Computed values

We ran N12 on a (100) slab of K2NaScF6 (~12 Å thick) and found that its electron affinity is 1.80 eV. We ran MACE-MPA-0+D3(BJ) (machine-learned potential) on CdMgZn4O6 (space group Cm) and found that its bulk modulus is 124 GPa. When a BeCd3S2Te2(11-20) slab (space group R3m) (4.2 Å thick film) is calculated with SevenNet-l3i5 (machine-learned potential), the surface energy is 0.17 J/m². When CaTi2O4-type MgAl2O4 is calculated with DFT-r2SCAN, the calculated band gap is 6.19 eV. We ran PET-MAD-S 1.6 (machine-learned potential) on a neutral Mg interstitial (Mg_i) in MgLa2Au3Ga4 (space group P-4m2) (30-atom supercell, elemental reference states) and found that its formation energy is 2.30 eV. We ran DFT-PBEsol on TiCoAl (space group Cmcm) and found that its density of states within about 0.4 eV of the Fermi level is 0.805 states/eV per atom. We ran SevenNet-0 (machine-learned potential) on a neutral Ni-on-Co antisite defect (NiCo) in NiCo2Te4 (space group I41/amd) (28-atom supercell, elemental reference states) and found that its formation energy is -0.17 eV. When a ZnMoN2(11-20) slab (space group P63mc) (7.2 Å thick film) is calculated with HSEsol, the calculated band gap is 0.64 eV.